First-principles data

Within HSE06+BSE, RbScZnBr₆ (P312) is found to have an exciton binding energy (lowest direct state) of 1.294 eV, an optical gap (lowest bright exciton) of 2.993 eV and an index of refraction n at a wavelength of 589 nm accounting for electron-hole attraction of 2.025.
GeSi₃O₈ (Pmmm) was studied in r²SCAN+rVV10, where its computed band gap equals 5.00 eV.
Within r²SCAN+D4+SOC, Cd₂MgSeTe₂ (Imm2) is found to have a mean atomic volume of 31.9 Å³ per atom.
Within r2SCAN, Ti₂VAlN₂ (Imm2) is found to have a heat of formation of -1.03 eV atom⁻¹.
La2Sn2S3OCl2 (Pm) was studied in PBEsol, where its D_calc equals 4.094 g cm⁻³, its mean NN distance equals 2.579 Å, its a-axis lattice constant equals 6.870 Å, its b lattice parameter equals 4.055 Å, its lattice constant c equals 10.69 Å and its interaxial angle β in the conventional cell equals 108.0 deg.
Within PBEsol, NbW5Mo2 (I4/mmm) is found to have an incompressibility of 294 GPa.
HfNi6Ge (P-6m2) was studied in r2SCAN, where its mean atomic volume equals 11.8 Å³ per atom.
Mg₄STe₃ (Amm2) was studied in PBEsol, where its mean atomic volume equals 30.3 Å³ per atom.